Task: estimate the hybrid DFT (HSE06) result for HgLaRbSe3 (Cmcm).
Answer: computed electronic band gap 2.2 eV